compound; space group; method; remark; energy of mixing ΔE_mix (reference states: ZrO₂ and WO₂, both in space group P21/c) [meV/atom]
Zr3WO8; P1; vdW-DF-cx; doubtful: it includes the strain energy of another functional's geometry; 65.80